Simulation summary

BEEF-vdW run on Ca₂Ti₂SO₅ (space group Fmm2, #42) (remark: doubtful: it includes the strain energy of another functional's geometry) finished: formation energy referenced to the I4/mcm phases of CaTiO₃ and CaTiS₃ = -22.71 meV per atom
MACE-MPA-0+D3(BJ) (machine-learned potential) run on SrBiNO₅ (space group P1, #1), Bi-site Sn, 1 in every 4 substituted finished: substitution energy = 0.08 eV
MACE-MPA-0 (machine-learned potential) run on V-Al compound V₅Al (space group Cmmm, #65), (1 0 0)-oriented surface, film thickness 8.6 Å finished: γ_surf = 2.30 J m⁻²
r2SCAN+rVV10 run on ScTaFe4 (space group F-43m), neutral Ta vacancy, 24-atom cell, from the pure elements (remark: doubtful: it includes the strain energy of another functional's geometry) finished: formation energy = 3.46 eV
PBEsol run on Sr₃MgN (strontium magnesium nitride) (space group R3̄m, #166), N-site F, 1 in every 7 substituted finished: density of states within about 0.4 eV of the Fermi energy = 0.745 states/eV per atom
r2SCAN run on Ti3SnC (space group Pm-3m) finished: density of states within about 0.4 eV of the Fermi energy = 1.116 states/eV per atom, G_H = 23.15 GPa, modulus of elasticity (Hill average) = 66.25 GPa, stiffness matrix element C11 = 179.4 GPa, stiffness matrix element C12 = 148.9 GPa, stiffness matrix element C44 = 30.68 GPa
r2SCAN run on MgPt₂Si₂ (magnesium platinum silicide) (space group C2/m, #12) finished: density of states within about 0.2 eV of the Fermi energy = 0.259 states/eV per atom
PBEsol run on Ta2Mo (space group I4/mmm) finished: density of states within about 0.4 eV of the Fermi energy = 0.920 states/eV per atom
MACE-MPA-0 (machine-learned potential) run on Ti-Mn-Cu compound Ti₄MnCu (space group P4/mmm, #123), neutral Ti-on-Cu antisite, vs. pure elements, 24 atoms/cell finished: formation energy = 0.83 eV
r2SCAN-L run on ZrMo₃C₂N₂ (space group C2/m, #12), neutral Mo-on-N antisite, vs. pure elements, 32 atoms/cell (remark: doubtful: it includes the strain energy of another functional's geometry) finished: formation energy = 8.14 eV
HSE06 run on BiBO₃ (space group P2₁/c, #14), O-site Se (site 1 of 3), 1 in every 24 substituted finished: length of lattice vector a = 7.004 Å, lattice parameter b = 5.109 Å, c-axis lattice parameter = 8.322 Å, mean dopant–nearest-neighbour distance = 1.972 Å, ΔV_atom/V_atom = 5.968 %
r2SCAN run on PdZrAs2 (space group P4/nmm), (100) surface, 7.7 Å film finished: density of states within about 0.2 eV of the Fermi energy = 0.568 states/eV per atom